{"compound": "potassium tantalate", "space_group": "Pm-3m", "system": "Ta-site Mo, substitution level 1/8", "method": "r²SCAN+D3(BJ)", "remark": "doubtful: it includes the strain energy of another functional's geometry", "substitution energy [eV]": 4.1}
{"compound": "B3P2Sb", "space_group": "P3m1", "system": "P-site S (site 4 of 4), substitution level 1/16", "method": "LDA", "remark": "doubtful: it includes the strain energy of another functional's geometry", "substitution energy [eV]": 1.3}